Simulation summary

Formula & Symmetry & Case & Method & Remark & Result \\
\hline
CsOsF$_{6}$ (cesium hexafluoroosmate(V)) & #166 & strained +1.2% in shear between [1$\bar{1}$00] and [11$\bar{2}$0] & HSE12s & - & max. atomic spin moment m$_{s}$ 1.772 μB; ΔE vs. the undeformed cell 0.060 meV atom⁻¹; shear component of the stress tensor 0.085 GPa \\
TiIn$_{6}$ & #225 & fixed ZrIn$_{6}$ cell & r2SCAN+D3(BJ)-ATM & doubtful & max. atomic spin moment m$_{s}$ 0.350 μB \\
FrRuF$_{6}$ & #148 & - & HSE06 & - & max. atomic spin moment m$_{s}$ 1.900 μB \\
Na$_{2}$RuBr$_{6}$ & #148 & - & HSE06 & - & max. atomic spin moment m$_{s}$ 1.687 μB \\
CrAlCl$_{6}$ & #148 & - & PBEsol+U+SOC & - & max. atomic spin moment m$_{s}$ 3.124 μB; highest atom-resolved orbital moment m$_{L}$ in absolute value 0.028 μB \\
Mn$_{3}$ZnS$_{2}$Te$_{2}$ & #6 & - & HSE06 & - & max. atomic spin moment m$_{s}$ 4.526 μB \\
VSeBr & #11 & - & HSE06+D3 & - & max. atomic spin moment m$_{s}$ 2.107 μB \\
Cu$_{2}$NiSiO$_{4}$ & #10 & -0.8% strain applied along the [001] axis & r²SCAN & - & max. atomic spin moment m$_{s}$ 1.635 μB; ΔE vs. the undeformed cell 0.574 meV atom⁻¹; stress along the uniaxial loading direction (positive for tension) -2.286 GPa \\